Relaxed structures from a DFT study of an O vacancy near the interface of amorphous Al2O3 on ZnO(11-20)

They can include metastable forms and reference structures, such as a clean host or a free molecule. Learned potentials proposed many of the starting structures, and made any amorphous part.

A periodic cell (Al100O277Zn128), relaxed in HSE06:
505
Lattice="11.2082 10.4233 0 -11.2082 10.4233 0 0 0 24.4161" pbc="T T T"
Zn -3.69 13.143 0.241
Zn 7.559 13.112 0.231
O -1.572 1.732 0.537
O -7.259 7.171 0.499
O 3.934 7.17 0.494
Zn 3.826 5.161 0.595
O 7.552 10.043 0.574
O -3.654 10.059 0.578
Zn -1.66 10.228 0.579
Zn 9.55 10.19 0.563
O -1.526 12.183 0.571
Zn 3.838 15.591 0.599
Zn 1.83 2.611 0.735
O -3.636 4.593 0.686
O 1.843 4.626 0.717
O -3.656 15.038 0.716
O 1.868 15.063 0.736
O -1.738 7.303 0.816
Zn -3.58 7.945 0.802
Zn 1.996 7.937 0.771
Zn 7.622 7.923 0.794
O -9.206 9.817 0.812
O 2 9.833 0.816
O -7.443 12.515 0.815
O 3.784 12.519 0.826
Zn 1.865 13.061 0.779
O -1.737 17.72 0.817
Zn 1.993 18.343 0.758
Zn -1.892 5.267 0.91
Zn -7.464 10.503 0.907
Zn 3.746 10.511 0.914
Zn -1.897 15.681 0.906
Zn -0.878 2.521 2.223
Zn -4.558 5.199 2.235
Zn -6.376 7.817 2.249
Zn 4.825 7.817 2.248
O -4.5 12.517 2.197
O 6.719 12.508 2.198
O 4.717 4.659 2.272
O -4.52 7.205 2.338
O 6.68 7.213 2.343
O -6.34 9.809 2.325
O -0.828 9.79 2.333
O 4.867 9.808 2.327
O 10.377 9.786 2.326
Zn -10.177 10.412 2.346
Zn -4.487 10.563 2.291
Zn 6.727 10.555 2.289
Zn -0.861 12.963 2.254
O 4.735 15.082 2.274
Zn -4.576 15.633 2.261
O 1.027 1.983 2.36
O -0.81 4.526 2.35
O 1.121 7.185 2.418
Zn -0.732 7.833 2.415
Zn 1.031 10.422 2.356
O 1.042 12.413 2.38
Zn -6.347 13.111 2.374
Zn 4.88 13.112 2.385
O -0.806 14.964 2.356
O 1.121 17.618 2.422
Zn -0.734 18.251 2.416
Zn 1.029 5.227 2.451
Zn 1.034 15.664 2.454
O -1.729 1.972 3.914
O -3.623 4.604 3.913
Zn 3.867 5.236 3.948
O -7.295 7.218 3.901
O 3.909 7.216 3.9
O -3.599 9.801 3.891
O 7.61 9.801 3.894
O -7.311 12.402 3.937
O -1.733 12.399 3.926
O 3.906 12.403 3.943
Zn -3.599 13.055 3.857
Zn 7.614 13.05 3.858
O -3.625 15.03 3.923
Zn 3.877 15.661 3.946
Zn 2.014 2.577 3.964
O 2.015 4.562 3.991
Zn -1.747 5.174 3.985
O -1.716 7.161 3.986
Zn -3.587 7.811 3.957
Zn 2.041 7.842 4.016
Zn 7.62 7.814 3.961
O -9.185 9.818 3.981
O 2.025 9.815 3.984
Zn -7.307 10.414 3.952
Zn -1.731 10.418 3.959
Zn 3.903 10.414 3.956
Zn 9.479 10.415 3.954
Zn 2.027 13.009 3.983
O 2.022 14.992 3.996
Zn -1.749 15.603 3.99
O -1.719 17.588 3.99
Zn 2.045 18.269 4.018
Zn -0.781 2.568 5.542
Zn -4.515 5.197 5.548
Zn -4.497 10.407 5.542
Zn 6.713 10.407 5.544
O -4.497 12.391 5.515
O 6.716 12.391 5.517
Zn -0.779 12.995 5.55
O 1.095 1.961 5.597
O -0.78 4.551 5.584
O 4.813 4.577 5.552
Zn 1.086 5.181 5.621
O -4.503 7.179 5.587
O 1.104 7.165 5.619
O 6.703 7.179 5.591
Zn -6.369 7.801 5.553
Zn -0.772 7.786 5.597
Zn 4.837 7.801 5.552
O -6.368 9.78 5.557
O -0.784 9.771 5.575
O 4.841 9.779 5.56
O 10.424 9.772 5.574
Zn -10.123 10.404 5.602
Zn 1.086 10.403 5.603
O 1.097 12.384 5.604
Zn -6.368 13.015 5.559
Zn 4.846 13.016 5.565
O -0.778 14.977 5.586
O 4.817 15.001 5.553
Zn -4.52 15.621 5.556
Zn 1.089 15.609 5.623
O 1.106 17.592 5.62
Zn -0.771 18.211 5.598
O -3.568 4.539 7.148
Zn -3.551 12.979 7.143
Zn 7.66 12.979 7.146
O -1.678 1.929 7.188
Zn 2.044 2.565 7.219
O 2.033 4.546 7.227
Zn -1.694 5.151 7.228
Zn 3.899 5.176 7.193
O -1.692 7.136 7.215
O -7.291 7.158 7.181
O 3.916 7.157 7.181
Zn -3.559 7.774 7.211
Zn 2.042 7.777 7.242
Zn 7.649 7.775 7.213
O -9.174 9.76 7.206
O -3.56 9.753 7.153
O 2.036 9.758 7.206
O 7.649 9.754 7.156
Zn -7.303 10.388 7.176
Zn -1.691 10.368 7.23
Zn 3.907 10.388 7.179
Zn 9.518 10.368 7.231
O -7.29 12.371 7.176
O -1.68 12.352 7.19
O 3.921 12.371 7.18
Zn 2.047 12.99 7.224
O -3.567 14.961 7.151
O 2.035 14.971 7.229
Zn -1.694 15.576 7.23
Zn 3.901 15.6 7.194
O -1.691 17.561 7.218
Zn 2.044 18.202 7.244
Zn -0.734 2.515 8.815
O -0.754 4.498 8.838
O 4.842 4.538 8.809
Zn -4.492 5.152 8.767
Zn -0.739 7.745 8.822
Zn -6.348 7.767 8.803
Zn 4.861 7.768 8.802
O -6.35 9.744 8.773
O 4.859 9.744 8.776
Zn -4.473 10.35 8.797
Zn 6.737 10.35 8.8
Zn -10.102 10.373 8.835
Zn 1.107 10.373 8.835
O -4.456 12.335 8.782
O 6.755 12.335 8.785
Zn -0.734 12.941 8.814
Zn -6.322 12.978 8.782
Zn 4.889 12.979 8.785
O -0.753 14.924 8.839
O 4.842 14.962 8.811
Zn -4.493 15.576 8.767
Zn -0.738 18.17 8.825
O 1.15 1.933 8.866
Zn 1.113 5.129 8.872
O -4.477 7.133 8.855
O 1.133 7.118 8.875
O 6.731 7.134 8.856
O -0.753 9.724 8.851
O 10.454 9.726 8.854
O 1.15 12.357 8.868
Zn 1.114 15.555 8.874
O 1.134 17.543 8.877
O -3.544 4.485 10.335
O -3.543 14.909 10.334
O -1.619 1.829 10.449
Zn 3.914 5.134 10.439
O -7.25 7.117 10.432
O -1.65 7.065 10.428
O 3.957 7.117 10.43
O -9.162 9.711 10.413
O -3.514 9.678 10.369
O 2.048 9.711 10.412
O 7.695 9.679 10.374
Zn -7.306 10.369 10.376
Zn 3.905 10.37 10.38
O -1.621 12.253 10.445
O -7.221 12.356 10.405
O 3.99 12.357 10.408
Zn -3.483 12.927 10.378
Zn 7.727 12.926 10.383
Zn 3.917 15.558 10.443
O -1.648 17.492 10.43
Zn 2.114 2.533 10.493
O 2.043 4.529 10.497
Zn -1.667 5.069 10.5
Zn -3.515 7.711 10.471
Zn 2.088 7.745 10.471
Zn 7.694 7.712 10.472
Zn 2.117 12.96 10.492
O 2.044 14.954 10.498
Zn -1.667 15.496 10.5
Zn 2.089 18.168 10.477
Zn -1.637 10.255 10.555
Zn 9.573 10.254 10.562
O -6.282 9.727 11.932
O 4.927 9.727 11.937
Zn -0.579 2.362 12.032
Zn -4.402 5.076 12.016
O -4.411 12.255 12.048
Zn -0.579 12.79 12.022
Zn -4.404 15.499 12.015
O -0.683 4.341 12.087
Zn -0.747 7.608 12.088
Zn -6.335 7.733 12.075
Zn 4.874 7.734 12.072
Zn -4.394 10.221 12.073
Zn 6.817 10.221 12.078
O 6.799 12.254 12.054
Zn -6.322 12.91 12.081
Zn 4.89 12.914 12.083
O -0.681 14.768 12.087
O -6.312 14.934 12.093
O 4.899 14.938 12.097
Zn -0.746 18.032 12.094
O 1.306 1.784 12.155
Zn 1.157 5.084 12.23
O -4.474 7.062 12.244
O 6.732 7.061 12.242
O 1.219 7.15 12.242
O -0.687 9.592 12.213
Zn -10.007 10.233 12.162
Zn 1.2 10.237 12.156
O 1.305 12.211 12.152
Zn 1.159 15.511 12.233
O 1.221 17.576 12.248
O -0.686 20.016 12.223
O -3.192 4.122 13.139
O -3.193 14.546 13.136
O -1.983 6.5 13.212
O 8.072 9.248 13.196
O -3.136 9.251 13.19
O -8.54 9.401 13.223
O 2.667 9.403 13.22
O -1.986 16.924 13.208
O 2.463 4.166 13.402
O 3.749 6.774 13.409
O -7.48 12.021 13.387
O -1.903 11.956 13.424
O 3.729 12.023 13.384
O 9.307 11.952 13.431
Al -3.447 12.867 13.436
Al 7.764 12.866 13.442
O 2.47 14.591 13.398
O 3.75 17.201 13.414
Al -7.054 10.315 13.511
Al 4.153 10.318 13.516
Al 4.001 5.019 13.599
Al 7.855 7.549 13.588
Al -3.35 7.552 13.588
Al 2.288 7.752 13.586
Al 4.004 15.446 13.606
Al 2.285 18.176 13.598
Al -1.545 4.813 13.654
Al -1.545 15.241 13.653
Al 2.178 2.39 13.767
Al 2.18 12.82 13.76
Al -1.622 9.938 13.909
Al 9.585 9.932 13.923
O 0.568 2.861 14.376
O 0.209 5.54 14.357
O 0.574 13.294 14.372
O 0.211 15.968 14.361
O -5.677 9.983 14.47
O 5.529 9.989 14.479
O -0.124 0.252 14.641
O -0.118 10.685 14.614
O -1.277 8.335 14.839
O -4.422 12.425 14.824
O 6.791 12.427 14.832
O -1.281 18.751 14.85
Al -0.821 1.938 14.865
Al -0.817 12.373 14.851
O -6.293 14.641 14.858
O 4.922 14.641 14.862
O -1.689 3.702 15.088
O 1.353 8.119 15.089
O -1.687 14.129 15.084
O 1.352 18.542 15.103
Al -0.07 7.067 15.151
Al -0.069 17.489 15.17
Al 1.279 4.341 15.301
O -3.692 7.315 15.335
O 7.509 7.308 15.332
Al 1.281 14.768 15.308
Al -4.422 10.694 15.387
Al 6.788 10.696 15.394
O -2.659 10.389 15.516
O 8.548 10.39 15.523
O 2.738 5.549 15.708
Al 0.982 9.858 15.711
O -8.804 10.791 15.747
O 2.414 10.797 15.729
O 2.744 15.973 15.703
O 2.515 2.987 15.778
Al -10.238 9.851 15.754
O 2.518 13.414 15.783
Al -5.059 13.643 15.955
Al 6.156 13.643 15.964
Al 3.778 4.155 16.258
O -4.346 4.853 16.265
O -6.231 7.708 16.339
O 4.972 7.711 16.333
Al -2.24 7.802 16.275
Al 3.783 14.581 16.26
O -4.351 15.276 16.258
Al -2.25 18.213 16.28
Al -4.906 6.523 16.436
Al 6.295 6.521 16.435
O -1.092 1.82 16.627
O -0.912 6.658 16.64
O -1.077 12.25 16.61
O -0.927 17.068 16.648
Al -1.236 3.579 16.789
Al -1.234 14.007 16.787
O 0.362 4.37 16.881
Al -8.051 11.937 16.862
Al 3.156 11.94 16.858
O -6.562 13.118 16.938
O 4.651 13.119 16.945
O 0.363 14.796 16.884
Al 3.437 6.747 16.977
Al 3.434 17.171 16.982
O -4.87 10.498 17.071
O 6.333 10.509 17.078
Al -1.761 10.617 17.081
Al 9.452 10.589 17.096
O -0.124 9.741 17.207
O -0.128 20.157 17.255
O -3.942 13.171 17.357
O 7.28 13.17 17.369
O 4.542 5.379 17.469
O 4.542 15.804 17.472
Al -6.193 9.13 17.617
Al 5.017 9.135 17.616
O 1.722 6.828 17.719
O -2.507 8.795 17.68
O 8.657 8.796 17.663
O 1.721 17.238 17.716
O 3.932 10.503 17.846
Al -3.785 4.578 17.921
O -7.263 10.51 17.85
Al -3.794 14.993 17.915
Al 0.18 5.921 17.976
O -4.008 6.58 18.005
Al 0.173 16.359 17.986
O -4.02 16.996 18.009
O -2.015 4.452 18.14
O -2.027 14.858 18.143
Al -4.184 11.684 18.226
Al 7.024 11.684 18.238
O -7.369 7.921 18.391
O 3.859 7.911 18.395
O -9.047 12.047 18.445
O 2.15 12.046 18.438
O -2.532 11.165 18.617
O 8.678 11.13 18.653
O 2.77 4.179 18.874
Al -3.63 8.089 18.864
Al 7.567 8.084 18.866
Al -0.114 9.051 18.858
O 2.77 14.599 18.878
Al 4.496 4.499 19.031
Al 4.498 14.922 19.031
Al -0.15 19.579 19.003
Al 1.328 3.073 19.104
O -0.521 7.329 19.123
Al 2.344 7.675 19.134
O -5.077 9.096 19.134
O 6.125 9.102 19.139
Al 1.317 13.498 19.103
O -0.516 17.787 19.13
Al 2.315 18.103 19.128
Al -8.366 10.58 19.19
Al 2.828 10.581 19.185
O -4.96 14.594 19.231
O 6.253 14.602 19.232
O -9.576 9.284 19.325
O 1.624 9.268 19.298
O -0.342 2.42 19.354
O 0.389 4.775 19.405
O -0.347 12.833 19.359
O 0.373 15.2 19.405
Al -1.239 3.986 19.73
Al -1.248 14.39 19.733
O -4.915 11.898 19.914
O 6.293 11.903 19.922
Al -1.524 11.706 20.075
Al 9.672 11.738 20.054
O -0.823 9.971 20.194
O -2.568 2.812 20.274
O -2.567 13.214 20.303
Al -5.48 10.257 20.432
Al 5.718 10.26 20.436
O 2.179 6.667 20.479
O -3.061 7.741 20.488
O 8.145 7.741 20.49
Al -4.242 13.558 20.506
Al 6.967 13.568 20.508
O 2.179 17.085 20.476
Al -1.414 6.98 20.635
O -7.278 10.312 20.644
O 3.914 10.323 20.644
Al -1.412 17.398 20.623
Al 2.316 4.831 20.665
Al 2.328 15.25 20.66
O 4.18 4.747 20.775
O 4.192 15.166 20.776
O 1.763 3.062 20.876
O -1.737 5.255 20.892
O 1.76 13.487 20.872
O -1.751 15.673 20.887
O -4.329 4.38 21.802
O -0.182 7.646 21.76
O 6.629 9.65 21.823
O -4.566 9.655 21.821
O -4.341 14.8 21.795
O -0.175 18.042 21.762
O -1.114 1.099 21.869
Al -0.325 20.293 21.877
Al -0.332 9.963 21.952
O -9.823 10.572 21.988
O 1.383 10.606 22.027
O -1.061 11.63 21.962
Al 5.279 5.081 22.09
O -5.746 6.841 22.136
O 5.45 6.84 22.134
Al 1.598 7.128 22.121
Al -4.108 7.789 22.098
Al 7.091 7.785 22.101
Al 5.288 15.506 22.093
Al 1.614 17.523 22.133
Al 1.663 1.945 22.172
Al 1.649 12.41 22.198
Al -8.062 10.104 22.312
Al 3.14 10.13 22.322
O 1.815 5.306 22.357
O 1.844 15.711 22.357
Al -2.547 4.945 22.487
O -8.265 8.274 22.521
O 2.932 8.293 22.515
Al -2.569 15.376 22.48
O -7.898 11.987 22.693
O 3.303 12.012 22.709
O -2.73 6.797 22.767
O -2.745 17.212 22.775
O -2.385 3.292 23.046
O -2.424 13.746 23.104
Al -1.095 2.21 23.309
Al -6.624 7.925 23.392
Al 4.571 7.929 23.387
O -1.052 9.247 23.421
Al -1.086 12.718 23.361
O -1.03 19.647 23.406
O 0.659 2.639 23.467
Al -0.998 7.391 23.53
O 0.679 13.207 23.491
O -6.588 14.588 23.482
O 4.634 14.594 23.488
Al -0.98 17.787 23.536
O -0.901 5.341 23.58
O -6.689 9.81 23.556
O 4.512 9.818 23.559
Al -4.848 10.164 23.587
Al 6.356 10.159 23.59
O -5.086 11.998 23.622
O 6.13 11.995 23.62
O -0.899 15.757 23.575
Al -6.658 12.813 23.65
Al 4.563 12.82 23.657
Al 0.845 5.184 23.774
O 6.377 8.249 23.787
O -4.816 8.254 23.785
Al 0.85 15.522 23.757
O 0.87 7.039 23.901
O 0.881 17.421 23.898
